Computed values

Compound & Space group & Theory & Result \\
\hline
Ti$_{2}$Rh$_{3}$Pd$_{3}$ & Pmmm, #47 & r2SCAN & interband imaginary permittivity ε″ at 0.5 eV 35; interband imaginary permittivity ε″ at 0.75 eV 37; interband imaginary permittivity ε″ at 1 eV 29; interband imaginary permittivity ε″ at 1.25 eV 31; interband imaginary permittivity ε″ at 1.5 eV 48; interband imaginary permittivity ε″ at 2 eV 44 \\
Sr2Zn3 & Cmce & r2SCAN & interband imaginary permittivity ε″ at 0.5 eV 86; interband imaginary permittivity ε″ at 0.75 eV 52; interband imaginary permittivity ε″ at 1 eV 39; interband imaginary permittivity ε″ at 1.25 eV 30; interband imaginary permittivity ε″ at 1.5 eV 22; interband imaginary permittivity ε″ at 2 eV 11 \\
LaMg$_{2}$PtSn & I4mm, #107 & r2SCAN & interband imaginary permittivity ε″ at 3 eV 8.4; interband imaginary permittivity ε″ at 5 eV 7.1 \\
Ca$_{3}$Pd$_{4}$In$_{7}$ & C2/m, #12 & r2SCAN & interband imaginary permittivity ε″ at 3 eV 6.6; interband imaginary permittivity ε″ at 5 eV 4.9 \\
Sc$_{2}$Ir$_{5}$InSi$_{2}$ & P4/mbm, #127 & r2SCAN & interband imaginary permittivity ε″ at 3 eV 15; interband imaginary permittivity ε″ at 5 eV 11 \\
CeCoPH & P4/nmm, #129 & r2SCAN & interband imaginary permittivity ε″ at 0.5 eV 20; interband imaginary permittivity ε″ at 0.75 eV 20; interband imaginary permittivity ε″ at 1 eV 15; interband imaginary permittivity ε″ at 1.25 eV 21; interband imaginary permittivity ε″ at 1.5 eV 21; interband imaginary permittivity ε″ at 2 eV 21 \\
ZrNbB$_{4}$ & P6/mmm, #191 & r2SCAN & interband imaginary permittivity ε″ at 0.5 eV 25; interband imaginary permittivity ε″ at 0.75 eV 29; interband imaginary permittivity ε″ at 1 eV 35; interband imaginary permittivity ε″ at 1.25 eV 23; interband imaginary permittivity ε″ at 1.5 eV 20; interband imaginary permittivity ε″ at 2 eV 14 \\
Ca$_{3}$Au$_{2}$In$_{9}$ & Immm, #71 & r2SCAN & interband imaginary permittivity ε″ at 0.5 eV 65; interband imaginary permittivity ε″ at 0.75 eV 63; interband imaginary permittivity ε″ at 1 eV 51; interband imaginary permittivity ε″ at 1.25 eV 38; interband imaginary permittivity ε″ at 1.5 eV 37; interband imaginary permittivity ε″ at 2 eV 26 \\
Y$_{3}$ThP$_{4}$ & Cmmm, #65 & r2SCAN & interband imaginary permittivity ε″ at 0.5 eV 2.3; interband imaginary permittivity ε″ at 0.75 eV 0.68; interband imaginary permittivity ε″ at 1 eV 0.24; interband imaginary permittivity ε″ at 1.25 eV 0.16; interband imaginary permittivity ε″ at 1.5 eV 1.0; interband imaginary permittivity ε″ at 2 eV 6.8 \\
BaScMgSn$_{2}$ & I-4m2, #119 & r2SCAN & interband imaginary permittivity ε″ at 3 eV 13; interband imaginary permittivity ε″ at 5 eV 6.7 \\
CrCu4Sn & F-43m & r2SCAN & interband imaginary permittivity ε″ at 3 eV 12; interband imaginary permittivity ε″ at 5 eV 8.1 \\
ScHfTe4 & P2/m & r2SCAN+rVV10 & interband imaginary permittivity ε″ at 3 eV 5.3; interband imaginary permittivity ε″ at 5 eV 7.7 \\